First-principles data

We ran DFT-r2SCAN on the recoil ejection of S from the surface of single-layer WS2 nanosheet (kick 25° from the outward normal at a random open azimuth to the S atom, which has 3 S-W bonds to the surface and is outermost, 1.39 nm² cell at 0 K) and found that its mean length of its S-W bonds to the surface (before the kick) is 2.40 Å, its Bader charge of the kicked S (before the kick) is -0.63 e and its mean Bader charge of the W bonded to it (before the kick) is 1.25 e.
When the reaction [C5H4N]* + Ru(PhEt)(Et-chd) → [C5H4N]Ru(PhEt)* + Et-chd (Ru(PhEt)(Et-chd) = (1-ethyl-1,4-cyclohexadiene)(ethylbenzene)ruthenium) at a full inhibitor layer of pyridine (bound by pyridine → C5H4N* + ½ H2; 4.5 per nm²) on TiN(100) (clean surface) (lateral cell area 1.78 nm², under 10 Pa of gas) is calculated with transition-state theory on rev-vdW-DF2//r²SCAN+rVV10 (remark: not checked against measurements; from a constrained structure, not a true saddle; with estimated vibrations), the log10 of the reaction probability per collision (250 °C) is -60.9.
We ran PBE0-D3(BJ)/SMD//B3LYP-D4 on the aqueous cleavage of the Zr-N bond of ZrF3-NHZr(OH)3 (a cluster model of the oxidised surface of a nitride of Zr) by H2O2 (keeping its O-O bond) (3 further explicit waters, etchant at 1 mol/L, a path on which the metal first binds the new group) (remark: this method missed its lab check; includes the metal's uptake of water; the metal may hold too few waters; forms with a further bridge, which can be much lower, were left out) and found that its Gibbs energy of the reactant complex relative to the separated reactants (25 °C) is -138.2 kJ/mol, its Gibbs energy of the first transition state relative to the separated reactants (Zr-O forms, 25 °C) is -104.8 kJ/mol, its Gibbs energy of the first intermediate relative to the separated reactants (with the bond whole and a new group other than water on the metal, 25 °C) is -128.3 kJ/mol, its Gibbs energy of the second intermediate relative to the separated reactants (with the bond whole and a new group other than water on the metal, 25 °C) is -148.4 kJ/mol, its Gibbs energy of the third transition state relative to the separated reactants (Zr-O forms and Zr-N breaks, 25 °C) is -102.8 kJ/mol and its Gibbs energy of the product complex relative to the separated reactants (25 °C) is -188.8 kJ/mol.
When N substituting for O (N_O) in triclinic HfZrO4 (HZO) [P-1, #2] (ordered alloy, Wyckoff position 2i with 1 Hf, 2 Zr and 1 O neighbors at an average distance of 2.20 Å) is calculated with DFT-r2SCAN, the Bader charge of the N atom (defect charge +5) is 0.48 e, the Bader charge of the N atom (defect charge +4) is 0.16 e, the Bader charge of the N atom (defect charge +2) is -0.52 e, the Bader charge of the N atom (defect charge 0) is -1.24 e and the Bader charge of the N atom (defect charge -1) is -1.63 e.
We ran DFT-PBEsol on Si-doped Pbcn HfO2 (6.25 cat.% Si) (+2% biaxial strain relative to the polar phase's (111) plane, lowest-energy orientation for this phase, one Hf30Si2O64 SQS cell) (remark: not checked against measurements) and found that its shortest edge of the pseudocubic cell is 4.941 Å, its middle edge of the pseudocubic cell is 5.128 Å and its longest edge of the pseudocubic cell is 5.531 Å.
We ran scalar-relativistic r²SCAN on the hydrogen–argon neutral-atom pair in isolation (energy: CM frame, scattering: classical, potential: repulsive part, state: lowest found) (remark: not checked against measurements) and found that its momentum-transfer cross section (at 100 eV) is 0.796 Å², its momentum-transfer cross section (at 300 eV) is 0.326 Å², its momentum-transfer cross section (at 1000 eV) is 0.0904 Å² and its momentum-transfer cross section (at 3000 eV) is 0.0234 Å².
We ran DFT-r2SCAN on a Ga atom (bonded to 4 O; 3.69 Å from the defect) at interstitial H (charge -1; as H on metal; nearest metals Zn at 1.8 Å, In at 1.8 Å, Ga at 2.5 Å, Ga at 3.1 Å and In at 3.2 Å) in amorphous In-Ga-Zn oxide (In:Ga:Zn = 2:2:1) (remark: such values missed their lab check; a learned potential made the glass; usually not the lowest form at this charge) and found that its quadrupole coupling C_Q of ⁷¹Ga is -7.5 MHz and its field-gradient asymmetry η is 0.32.
We ran DFT-r2SCAN on a self-supporting film (orientation (10-10), thickness 0.7 nm) of hexagonal Ru (ruthenium metal) [P63/mmc, #194] (6 atomic planes, both surfaces ending in Ru 0.78 Å above the adjacent plane as cut) (remark: magnetic here, unlike the bulk, perhaps spuriously; functionals differ widely on its moments) and found that its largest atomic magnetic moment is 0.42 μB, its lowest atomic magnetic moment (negative if opposed to the largest) is 0.01 μB and its net sum of the atomic magnetic moments (per 6-atom cell) is 0.94 μB.
When the reaction cyclo[C(O)CH2CHCHCHCH2CH2CH]* + O* → cyclo[C(O)CH2CHCHCHCHCH2CH]* + OH* on Cu(111) is calculated with optB88-vdW//rev-vdW-DF2 (remark: not checked against measurements), the reaction energy (each species adsorbed separately) is -0.28 eV.
When a full inhibitor layer of (dimethylamino)trimethylsilane (bound by SiMe3(NMe2) + F* → C2H6N* + SiC3H9F) on amorphous HfO2 surface with 6.7 F atoms per nm² (1.19 nm² supercell, coverage of 2.5 molecules/nm²) is calculated with r²SCAN+rVV10 (remark: this method missed its lab check on layers' densities and losses; another form might fill its gaps; one patch of a glass that a learned potential made; the slab has a lower form; this layer may not form), the mean reaction energy per molecule is -0.18 eV and the reaction energy of putting back the most weakly held molecule is -0.06 eV.
When the fluorine-on-oxygen substitutional defect in amorphous indium-gallium-zinc oxide (In:Ga:Zn molar ratio of 5:1:3) (O site with Zn–O = 2.06 Å and In–O = 2.09, 2.12, 2.46 Å before defect formation) is calculated with DD-PBE0 (remark: a learned potential made the glass; not checked against measurements; one site in one model), the reaction energy of filling the O vacancy (negative if favourable) (from ½F2, charge 0 when empty and +1 when filled, Fermi level at the conduction band minimum) is -4.24 eV.
When a native N interstitial (N_i) in β-silicon nitride [P63/m, #176] (charge -1, on the N site with 3 Si at 1.73 to 1.74 Å, atom: N with 1 N at 1.54 Å and 3 Si at 1.70 to 2.15 Å, part of the defect) is calculated with DFT-r2SCAN, the Bader charge of N (ground state) is -1.57 e.
We ran r²SCAN-D4//ωB97X-D3(BJ) on the gas-phase dissociative ionization e⁻ + Rh(allyl)3 → Rh(allyl)2⁺ + allyl + 2 e⁻ (remark: not checked against measurements) and found that its thermochemical threshold energy at 0 K is 8.24 eV.
We ran DFT-r2SCAN on an interstitial N atom (N_i) in cubic W (tungsten) [Im-3m, #229] and found that its relaxation volume (216-site supercell) is 7.8 Å³, its distance from the defect atom to the nearest W atom is 1.92 Å and its Bader charge of the N defect atom is -1.66 e.
We ran HSE06 on r²SCAN geometries on the perfect 60° dislocation in GaP [F-43m] (Burgers vector 1/2⟨110⟩, line along ⟨110⟩, glide plane (111), core structure: glide set, with a 5/7 ring and a single period, dipole array with cores 19 Å apart) (remark: not checked against measurements) and found that its line energy (core and elastic parts, mean of the Ga and P cores) is 1.094 eV/Å.
We ran DFT-r2SCAN on an additional copper atom in the amorphous Ni50Ta50 matrix (relaxed from the largest voids, site-averaged) (remark: a learned potential made the glass) and found that its Bader charge of Cu (at the easiest hop's saddle) is -0.64 e, its Bader volume of Cu (at the easiest hop's saddle) is 13.2 Å³, its magnetic moment of Cu (at the easiest hop's saddle) is 0.0 μB and its distance from Cu to its nearest atom (at the easiest hop's saddle) is 2.33 Å.